Calculated properties

Formula & Symmetry & Case & Method & Remark & Result \\
\hline
baddeleyite (zirconium dioxide) & - & Cu dopant on a Zr site, N↑ − N↓ equivalent to 0 μB at q = -1 and 1 μB at q = -2 & DD-r2SCAN & the spin is unsure; such values missed their lab check & FWHM at 0 K of the luminescence from electron capture by a centre of charge -1 0.60 eV \\
Cu_Ta substitutional defect in amorphous Ta4N5 & - & mean across local environments, one per site & PBEsol on r2SCAN geometries & not checked against measurements; a learned potential made the glass; some hops differ from the host atom's; only 1 site gave a value; sites were chosen for an easy hop of the host's atom & attractive interaction energy with a neighbouring Ta vacancy (negative if repulsive) -0.96 eV \\
gas-phase reaction MoO2(acac)2 + NH3 ⟶ Mo(NH2O)(acac)2(OH), an addition & - & acac: acetylacetonate & transition-state theory with Eckart tunneling on r2SCAN-D4//ωB97X-D3(BJ) & not checked against measurements; needs a change of spin, so may be far slower; may be far slower at low pressure; a path in another spin may be far faster & base-10 logarithm of the bimolecular rate constant in cm³ molecule⁻¹ s⁻¹ for the triplet path at 100 °C in the high-pressure limit -52.2; base-10 logarithm of the bimolecular rate constant in cm³ molecule⁻¹ s⁻¹ for the triplet path at 200 °C in the high-pressure limit -44.0; base-10 logarithm of the bimolecular rate constant in cm³ molecule⁻¹ s⁻¹ for the triplet path at 300 °C in the high-pressure limit -38.6; base-10 logarithm of the bimolecular rate constant in cm³ molecule⁻¹ s⁻¹ for the triplet path at 400 °C in the high-pressure limit -34.8 \\
O/V(110) (single adatom) & - & - & r2SCAN+rVV10 & not checked against measurements; the slab's magnetism may be an artefact & E_b of the adatom relative to the free atom (negative = bound) -8.069 eV \\
bare Si(100), with buckled dimers (p(2×2)) & - & one impact of a neutral 25 eV Kr atom, incident along the normal, aimed at a point 0.1 Å from the highest Si atom, on a line that passes 0.10 Å from Si at the top and 1.82 Å from Si 1.4 Å below the top, slab at 0 K & RPBE on r2SCAN geometries & not checked against measurements; not converged with the k-mesh; one trajectory, not a mean & residual energy change ΔE (relaxed slab and departed species at rest minus unperturbed slab and free projectile) 3.79 eV \\
sphalerite (zinc sulphide) & - & H-vacancy pair (H_i–V_S), charge -1, C2v symmetry, local vibrational mode: the 3rd highest of 3, a bend or wag of H across its bonds to Zn and Zn & RPBE at r2SCAN's lattice & the cell may be too small & harmonic frequency calculated in the 64-atom host supercell with one k-point 506 cm-1 \\
the reaction N2* → 2 N* on Ir(100) & - & - & rev-vdW-DF2 & this method missed its lab check & activation energy from the adsorbed reactant 1.15 eV; transition-state energy referenced to the vapor-phase reactant 0.45 eV \\
[Sc(C6H6O7)(H2O)4]⁺(aq) & - & distorted pentagonal bipyramidal, singlet, ligand bound by 1 alcohol OH and 2 carboxyl O, protonated at carboxyl O and coordinated alcohol O; ligand, in any protonation state: citrate & ωB97M-V/SMD//B3LYP-D4 with no outer waters & - & IAO charge on Sc 1.43 e; q_IAO(cit) -1.18 e; mean IAO charge of the aqua ligands 0.19 e; most positive H atomic charge (IAO) 0.442 e \\
amorphous indium gallium zinc oxide with an atomic ratio of In:Ga:Zn = 1:3:2 & - & In atom (bonded to 6 O; 3.61 Å from the defect) at interstitial H (charge -1; as a hydroxyl; nearest metals Zn at 2.3 Å, Zn at 2.4 Å, Ga at 2.6 Å, In at 2.6 Å and In at 3.0 Å) & DFT-r2SCAN & such values missed their lab check, which had only other elements; a learned potential made the glass; metals trap two of the electrons, and in HSE06 such forms are almost never as stable as charge +1 & indium-115 quadrupolar coupling C_Q 113 MHz; asymmetry parameter of the nuclear quadrupole interaction 0.70 \\
aluminum nitride & - & Mg-Li pair (Mg_Al–Li_Al), charge 0, spin 3/2, about Cs symmetry, nucleus: Al with 4 N at 1.87 to 1.89 Å, 5.0 Å from the atom with the most spin, mean of 2 alike & PBEsol on HSE06 geometries & the isotropic part lacks core polarization & ²⁷Al isotropic hyperfine coupling constant -7.18 MHz; b(²⁷Al) = (A_∥ − A_iso)/2 0.35 MHz \\
a-Ga-Zn-O (cation ratio Ga:Zn = 2:1) & - & O atom (bonded to 2 Ga and 1 Zn; 2.35 Å from the defect) at interstitial H (charge -1; as H on metal; nearest metals Ga at 1.6 Å, Ga at 2.0 Å, Ga at 2.5 Å, Ga at 3.1 Å and Zn at 3.4 Å) & LAK on r2SCAN geometries & such values missed their lab check; a learned potential made the glass; usually not the lowest form at this charge & oxygen-17 quadrupolar coupling C_Q 4.91 MHz \\
hexagonal pentatitanium trisilicide & P6_3/mcm & vacancy-assisted Zr migration, substitutional on the Ti site, paired with a Ti vacancy, chemical potentials limited by the elemental phases or spontaneous vacancy formation, competing compounds neglected & RPBE on r2SCAN geometries & the same calculation in r2SCAN missed its lab check; a structure wasn't relaxed in its final electronic state; diffusion in real samples may be far faster & Q with thermal equilibrium vacancies (Ti-rich limit) 5.40 eV; Q with thermal equilibrium vacancies (Si-rich limit) 4.20 eV \\
HfO2 & Pca21 & Mg on Hf's site next to Si on Hf's site, charge -3, spin 1/2, about C1 symmetry, nucleus: Si with 3 O at 1.67 to 1.70 Å, part of the defect and with the most spin & DFT-HSE06 & the electron may be partly the host's own & Voronoi spin population of the atom 0.608 electrons; l = 0 projected spin population in the atom's PAW sphere 0.171 electrons; integrated p spin density inside the atomic PAW sphere 0.173 electrons; d-orbital spin population in the atom's PAW sphere 0.010 electrons \\
gas-phase reaction of In(CH3)3 with (CH3)2NNH2 to form In(CH3N(CH3)NH)(CH3)2 by proton transfer and CH4 elimination & - & - & ωB97M-V//ωB97X-D3(BJ) & this method missed its lab check on activation energies & activation enthalpy at 298 K relative to the separated reactants on the singlet surface 60.9 kJ mol⁻¹ \\
antipolar Pbca Hf0.5Zr0.5O2 co-doped with 6.25% Al and 6.25% Gd on the cation sublattice and charge-compensated by 3.12% vacancies on the O sublattice & - & fully relaxed, single Hf14Zr14Al2Gd2O62 SQS & r2SCAN+rVV10 & - & Q_Bader(Al), mean 2.60 e; Q_Bader(Hf), mean 2.72 e; Q_Bader(Zr), mean 2.68 e; Q_Bader(Gd), mean 2.21 e; Q_Bader(O), mean -1.37 e \\
a-Ga-Zn-O (cation ratio Ga:Zn = 1:1) & - & Ga atom (bonded to 4 O; to 5 O without the defect; 3.09 Å from the defect) at an O vacancy holding one H (charge +1; as H on metal; the missing O was bonded to 1 Ga and 3 Zn; nearest metals Ga at 1.9 Å, Zn at 2.1 Å, Zn at 2.7 Å, Ga at 2.8 Å and Zn at 3.1 Å) & DFT-r2SCAN & such values missed their lab check; a learned potential made the glass & ⁷¹Ga quadrupole coupling constant (C_Q) 25.0 MHz; asymmetry parameter of the nuclear quadrupole interaction 0.23 \\
Hf at the hcp Ru Σ7 (21-30)[0001] symmetric tilt GB & - & solute coverage of one atom per 0.61 nm² & DFT-r2SCAN & only its sign was checked against measurements; the host has moments that may be an artifact & ΔW_sep per solute atom (Rice-Wang), solute at the most stable site of either fracture surface, negative for embrittlement 0.34 eV; change in ideal work of separation per area, solute in its most stable free-surface site on either side 0.09 J/m² \\
interstitial O near the interface of SiO2 on the polar faces of GaN & - & 0.2 Å into the GaN from interface 1, the Ga face, (0001), of GaN against SiO2, bonded to 4 Ga at charge +2, bonded to 3 Ga at charge -2 & DFT-r2SCAN & one site in one model; shallow levels aren't counted; includes a wider rearrangement of the stack; the defect moves or rebonds away from this site; its depth differs with its charge & stable charge state at the VBM of GaN 2 e; stable charge state at the CBM of GaN -2 e \\
the gas-phase dissociation NbCl4(NHtBu) → NbCl4 + NHtBu & - & - & B2GP-PLYP-D3(BJ)//ωB97X-D3(BJ) & not checked against measurements & BDE at 0 K 2.89 eV \\
TiN(111) covered by 2/3 ML O + 1/3 ML OH, both on the N sites that continue the bulk lattice & - & C atom (bonded to 2 F, and to O and Ti of the surface) of intact adsorbed CF2, adsorbate coverage of 1.08 per nm² & r2SCAN on r2SCAN+rVV10 geometries & an idealized termination; at best metastable, as a reacted form is lower & Bader charge on C in the ground state 1.46 e; net Bader charge of the core-ionized carbon atom, core-hole charge included 0.72 e; gain in QTAIM electron population of the adsorbate due to the core hole (exaggerates the charge transfer) 1.06 \\
reaction Rh(CH2CHCH2)(CO)2* → Rh(CH2CHCH2)(CO)* + CO* on Si-terminated MnP-type RhSi(011) (axes b < a < c) precovered with 7.6 Cl per nm² & - & 1.58 nm² surface supercell & rev-vdW-DF2 & the layer rearranges into a higher form than its reference, and a lower one may exist & stretched Rh-C bond length in the TS geometry (bond breaking) 2.58 Å; ν_imag of the transition state (magnitude, slab frozen) 94 cm-1; transition-state net Bader charge of the adsorbate -0.63 e; ΔZPE‡ (forward) -0.05 eV \\
gaseous Ca(allyl)2 & - & name: bis(allyl)calcium & binary-encounter-Bethe (BEB) theory on G0W0 levels//ωB97X-D3(BJ) & not checked against measurements & electron-impact ionization rate constant (Maxwellian EEDF, T_e = 2 eV) 1.6e-15 m³/s; electron-impact ionization rate constant (Maxwellian EEDF, T_e = 3 eV) 8.4e-15 m³/s; electron-impact ionization rate constant (Maxwellian EEDF, T_e = 5 eV) 4e-14 m³/s; electron-impact ionization rate constant (Maxwellian EEDF, T_e = 10 eV) 1.7e-13 m³/s \\
amorphous indium gallium zinc oxide with an atomic ratio of In:Ga:Zn = 4:1:1 & - & In atom (bonded to 5 O; to 6 O without the defect; 2.46 Å from the defect) at an O vacancy with one H 3.6 Å away (charge -1; as H on metal; the missing O was bonded to 2 In, 1 Ga and 1 Zn; the metals nearest to the vacant site are Zn at 1.8 Å, In at 1.8 Å, Zn at 2.5 Å, In at 2.7 Å and In at 3.5 Å) & DFT-r2SCAN & not checked against measurements; a learned potential made the glass; it may ionize in a larger cell; metals trap two of the electrons, and in HSE06 such forms are almost never as stable as charge +1; without the cell's charged background, about 0.2 eV higher per unit of positive charge; with the core hole its sign may differ & initial-state ΔBE(In 1s) vs. the In mean in the defect-free film -0.18 eV; In 1s binding energy shift without final-state effects, relative to the same atom in the absence of the defect -0.01 eV \\
gallium nitride & - & vacancy-As pair (V_Ga–As_N), defect charge of -3 & DFT-r2SCAN & - & ⟨q_Bader⟩ over 2 Ga atoms at 3.7 Å from the defect centre 1.61 e \\